Computed values

KGd3O2NI3 [C2/m], site: Gd3 by PBEsol, at the ground state's structure => estimated depth of Ce³⁺'s 5d level below the conduction band 0.15 eV
Ba2PdH4 [Pnma], (101) surface by r²SCAN+rVV10 => surface energy 0.59 J/m²
MgZrN2(10-14) surface [R-3m] by DFT-r2SCAN => surface energy 1.27 J/m²
Sr2MgHgP2F2 [P-4m2] by r²SCAN+rVV10 => calculated band gap 1.43 eV